{"compound": "tetragonal ScZr2Zn5", "space_group": "I4/mmm", "method": "r2SCAN meta-GGA", "ε2 at 3 eV excluding the intraband (Drude) term": 17, "ε2 at 5 eV excluding the intraband (Drude) term": 8.7}
{"compound": "orthorhombic RaUSi2O8", "space_group": "Cmcm", "method": "r2SCAN meta-GGA", "hole effective mass along a [m_e]": 3.7, "c-axis hole effective mass [m_e]": 16, "hole effective mass along b [m_e]": 26}
{"compound": "tetragonal Hf2NiRhCu2Al2", "space_group": "P-4m2", "method": "r2SCAN meta-GGA", "volume-normalised absorption cross-section of a small spherical particle in water over 400–700 nm [μm²/μm³]": 15, "volume-normalised absorption cross-section of a small spherical particle in water over 700–1350 nm [μm²/μm³]": 6.0}
{"compound": "Rh2Pt3Sn", "space_group": "Fddd", "method": "r2SCAN meta-GGA", "ΔHf [eV atom⁻¹]": -0.2}